crystal & system & functional & valence band maximum below the vacuum level [eV] \\
\hline
epsilon-InSe & 2D slab, 1 layer thick & HSE06@PBE & 6.4 \\